Compound	Symmetry	Functional	Result	experiment
orthorhombic ordered Cs₀.₅Li₀.₅LaS₂	Cmcm, no. 63	r²SCAN+rVV10	n(Cs 5p) per atom summed over filled states 6.0; occupied Cs 5p band centre relative to the VBM -7.05 eV; n(La 5d) per atom summed over filled states 1.7; n(La 4f) per atom summed over filled states 0.2; occupied La 4f band centre relative to the VBM -0.80 eV; n(S 3p) per atom summed over filled states 4.9	-
orthorhombic V₁₂CrGe₃	Pmmm, no. 47	r2SCAN	n(V 3d) per atom summed over filled states 4.0; DOS-weighted average of E − E_F over occupied V 3d states -1.57 eV; n(Cr 3d) per atom summed over filled states 5.2; DOS-weighted average of E − E_F over occupied Cr 3d states -1.82 eV; n(Ge 4s) per atom summed over filled states 1.3; DOS-weighted average of E − E_F over occupied Ge 4s states -9.70 eV	-
monoclinic Sr₂NiTeO₆	P2₁/c, no. 14	r²SCAN+U	energy above the ground-state hull 0.0 meV atom⁻¹; mass density 6.11 g cm⁻³; heat of formation with spin-orbit effects included -2.221 eV/atom	Sr2NiTeO6 (monoclinic distorted perovskite, C2/m): density = 6.15 g/cm³ (X-ray density, X-ray diffraction)
orthorhombic YAgTeSe	Cmm2, no. 35	r²SCAN+rVV10	elastic stiffness constant C44 29.1 GPa; elastic stiffness constant C55 23.8 GPa; elastic stiffness constant C66 20.1 GPa	-